Computed values

Within r2SCAN+rVV10, (N₂H₆)Br₂·2H₂O (P2₁/c) is found to have a distance between the nearest hydrogen and oxygen atoms of 0.98 Å, a distance between the nearest nitrogen and hydrogen atoms of 1.05 Å and a distance between the nearest hydrogen and bromine atoms of 2.21 Å.

Within r2SCAN, Ti₆CoAl₂ intermetallic (P6̄2m) is found to have an average QTAIM atomic volume of Ti of 13.1 Å³, an average QTAIM atomic volume of Co of 20.7 Å³ and an average QTAIM atomic volume of Al of 23.0 Å³.

Within r2SCAN shifted to the HSE06 gap, tetragonal barium peroxide (I4/mmm) is found to have a RI at 589 nm (polarization ⊥ c) of 1.79 and a n (E ∥ c, λ = 589 nm) of 1.93. Experimentally, BaO2 (I4/mmm) has a refractive index of 1.85 (at 589 nm, greatest principal value).

Within r2SCAN, La2CoRhN (P4/mmm) is found to have a D(E_F) of 0.35 per eV per atom.

Within r2SCAN, hexagonal Mn₅Si₃ is found to have a number of electrons in occupied 3d states per Mn atom of 5.9, a band center ε_3d − E_F of occupied Mn states of -2.50 eV, a number of electrons in occupied 3p states per Si atom of 3.2 and a band center ε_3p − E_F of occupied Si states of -4.32 eV.

Ti₂IrGa₃ intermetallic (P6₃/mmc) was studied in r2SCAN, where its magnitude of m_s(Ti) with SOC equals 0.48 Bohr magnetons.

Within r2SCAN, the rubidium thallium ruthenium oxide Rb₃TlRu₂O₈ (P3̄m1) is found to have a magnitude of m_s(Ru) with SOC of 0.79 Bohr magnetons and a magnitude of m_s(O) with SOC of 0.17 Bohr magnetons.

the strontium platinum rhodium nitride Sr₂PtRhN₂ (Pmmm) was studied in r2SCAN, where its C11 equals 313 GPa, its C12 equals 57.5 GPa, its C13 equals 44.2 GPa, its C22 equals 323 GPa, its C23 equals 54.0 GPa and its C33 equals 123 GPa.